Relaxed structures from a DFT study of Ga on Si's site next to interstitial Ni in Si (Fd-3m)

They can include metastable forms, forms that only their symmetry keeps from distorting, and reference structures, such as a clean host or a free molecule. Many lattices were held, and may come from another functional. Learned potentials proposed many of the starting structures, and made any amorphous part.

A supercell with the defect (1 Ga, 1 Ni and 215 Si atoms, charge -1), relaxed in r2SCAN:
217
Lattice="16.3327 0 0 0 0 16.3327 0 -16.3327 0" pbc="T T T"
Si 6.124 -15.652 0.681
Si 11.573 -15.656 0.677
Si 0.68 -15.618 0.715
Si 3.404 -12.929 0.681
Si 8.848 -12.931 0.681
Si 14.287 -12.926 0.681
Si 0.681 -10.208 0.679
Si 6.125 -10.209 0.681
Si 11.569 -10.207 0.681
Si 3.404 -7.487 0.678
Si 8.845 -7.487 0.68
Si 14.295 -7.496 0.689
Si 0.688 -4.77 0.661
Si 6.126 -4.764 0.679
Si 11.535 -4.766 0.715
Si 3.414 -2.044 0.691
Si 8.843 -2.038 0.681
Si 14.288 -2.041 0.684
Si 4.763 -14.291 2.042
Si 10.212 -14.294 2.038
Si 2.042 -11.568 2.041
Si 7.487 -11.57 2.041
Si 12.929 -11.567 2.042
Si 15.651 -8.853 2.046
Si 4.764 -8.847 2.04
Si 10.208 -8.846 2.041
Si 2.042 -6.124 2.037
Si 7.485 -6.124 2.041
Si 12.93 -6.126 2.044
Si 4.772 -3.401 2.047
Si 15.66 -3.409 2.017
Si 2.044 -0.68 2.044
Si 7.485 -0.679 2.042
Si 12.933 -0.682 2.042
Si 15.642 -14.271 2.061
Si 10.19 -3.392 2.06
Si 3.404 -15.652 3.405
Si 8.848 -15.652 3.402
Si 14.287 -15.652 3.407
Si 0.682 -12.922 3.411
Si 6.125 -12.93 3.403
Si 11.569 -12.931 3.401
Si 3.403 -10.208 3.402
Si 8.847 -10.208 3.402
Si 14.291 -10.21 3.406
Si 0.681 -7.486 3.401
Si 6.124 -7.486 3.402
Si 11.569 -7.487 3.405
Si 3.403 -4.765 3.401
Si 8.84 -4.765 3.41
Si 14.296 -4.76 3.396
Si 0.678 -2.047 3.396
Si 6.128 -2.041 3.406
Si 11.569 -2.038 3.407
Si 2.042 -14.292 4.765
Si 7.487 -14.291 4.763
Si 12.929 -14.29 4.765
Si 4.764 -11.569 4.763
Si 10.209 -11.57 4.762
Si 15.652 -11.566 4.767
Si 2.042 -8.846 4.763
Si 7.486 -8.846 4.763
Si 12.931 -8.848 4.764
Si 4.764 -6.125 4.763
Si 10.209 -6.124 4.764
Si 15.653 -6.124 4.761
Si 2.042 -3.403 4.761
Si 7.484 -3.403 4.766
Si 12.933 -3.403 4.761
Si 4.765 -0.681 4.765
Si 10.207 -0.679 4.765
Si 15.653 -0.683 4.761
Si 0.68 -15.654 6.125
Si 6.125 -15.652 6.125
Si 11.568 -15.652 6.126
Si 3.403 -12.931 6.126
Si 8.847 -12.93 6.125
Si 14.291 -12.927 6.123
Si 0.681 -10.208 6.125
Si 6.125 -10.208 6.125
Si 11.569 -10.209 6.124
Si 3.402 -7.486 6.125
Si 8.847 -7.486 6.125
Si 14.292 -7.486 6.123
Si 0.681 -4.765 6.124
Si 6.125 -4.764 6.124
Si 11.571 -4.764 6.124
Si 3.403 -2.043 6.124
Si 8.843 -2.041 6.122
Si 14.292 -2.043 6.125
Si 4.764 -14.292 7.486
Si 10.208 -14.291 7.486
Si 15.651 -14.286 7.479
Si 2.042 -11.569 7.486
Si 7.486 -11.569 7.486
Si 12.931 -11.568 7.485
Si 4.764 -8.847 7.485
Si 10.209 -8.847 7.485
Si 15.654 -8.849 7.482
Si 2.043 -6.126 7.486
Si 7.486 -6.125 7.486
Si 12.934 -6.124 7.485
Si 4.767 -3.404 7.483
Si 10.202 -3.401 7.478
Si 15.654 -3.404 7.486
Si 2.041 -0.684 7.486
Si 7.485 -0.681 7.485
Si 12.93 -0.68 7.485
Si 3.403 -15.655 8.847
Si 8.845 -15.652 8.846
Si 14.294 -15.644 8.837
Si 0.681 -12.932 8.847
Si 6.124 -12.931 8.847
Si 11.569 -12.929 8.846
Si 3.403 -10.209 8.847
Si 8.847 -10.208 8.847
Si 14.292 -10.209 8.846
Si 0.678 -7.49 8.843
Si 6.125 -7.486 8.847
Si 11.571 -7.487 8.846
Si 3.407 -4.761 8.843
Si 8.848 -4.765 8.846
Si 14.295 -4.767 8.849
Si 0.683 -2.046 8.85
Si 6.125 -2.043 8.846
Si 11.558 -2.044 8.835
Si 2.041 -14.296 10.209
Si 7.485 -14.292 10.208
Si 12.93 -14.289 10.206
Si 4.764 -11.569 10.208
Si 10.209 -11.568 10.208
Si 15.653 -11.571 10.208
Si 2.043 -8.847 10.206
Si 7.487 -8.846 10.207
Si 12.934 -8.847 10.208
Si 4.764 -6.126 10.206
Si 10.213 -6.124 10.208
Si 15.67 -6.124 10.207
Si 2.041 -3.42 10.208
Si 7.488 -3.403 10.208
Si 12.925 -3.392 10.187
Si 4.764 -0.685 10.208
Si 10.205 -0.679 10.206
Si 15.643 -0.676 10.19
Si 14.273 -2.025 11.527
Si 0.687 -15.672 11.564
Si 6.125 -15.654 11.569
Si 11.534 -15.618 11.569
Si 3.403 -12.932 11.569
Si 8.838 -12.922 11.568
Si 14.296 -12.937 11.572
Si 0.682 -10.209 11.568
Si 6.125 -10.209 11.569
Si 11.571 -10.209 11.569
Si 3.407 -7.491 11.572
Si 8.849 -7.486 11.568
Si 14.295 -7.485 11.565
Si 0.68 -4.764 11.57
Si 6.125 -4.765 11.568
Si 11.588 -4.771 11.561
Si 3.4 -2.046 11.566
Si 8.853 -2.047 11.572
Si 4.771 -14.286 12.931
Si 10.188 -14.27 12.94
Si 15.66 -14.313 12.923
Si 2.042 -11.571 12.93
Si 7.483 -11.565 12.93
Si 12.933 -11.571 12.929
Si 10.203 -8.853 12.931
Si 4.767 -8.849 12.928
Si 15.655 -8.846 12.928
Si 2.043 -6.125 12.913
Si 7.489 -6.124 12.929
Si 12.926 -6.144 12.938
Si 4.764 -3.404 12.928
Si 10.232 -3.409 12.921
Ga 15.631 -3.38 12.95
Si 2.06 -0.677 12.939
Si 7.488 -0.683 12.929
Si 12.911 -0.658 12.85
Si 8.842 -15.653 14.295
Si 3.412 -15.644 14.288
Si 14.289 -15.648 14.293
Si 0.678 -12.937 14.287
Si 6.127 -12.927 14.291
Si 11.569 -12.926 14.295
Si 3.404 -10.209 14.291
Si 8.844 -10.21 14.291
Si 14.292 -10.208 14.29
Si 0.684 -7.484 14.288
Si 6.126 -7.486 14.29
Si 11.56 -7.496 14.288
Si 3.401 -4.767 14.288
Si 8.854 -4.76 14.286
Si 14.275 -4.807 14.307
Si 0.723 -2.026 14.309
Si 6.124 -2.043 14.29
Si 11.566 -2.041 14.294
Ni 13.862 -1.615 14.72
Si 12.933 -14.29 15.65
Si 15.653 -11.571 15.649
Si 2.042 -8.847 15.648
Si 4.765 -6.124 15.648
Si 7.489 -3.403 15.649
Si 10.208 -0.682 15.649
Si 2.043 -14.289 15.653
Si 7.485 -14.29 15.653
Si 4.765 -11.568 15.652
Si 10.207 -11.567 15.653
Si 7.486 -8.847 15.652
Si 12.93 -8.847 15.652
Si 10.205 -6.126 15.652
Si 15.644 -6.143 15.656
Si 12.91 -3.484 15.672
Si 2.063 -3.393 15.657
Si 4.765 -0.68 15.652
Si 15.733 -0.659 15.67
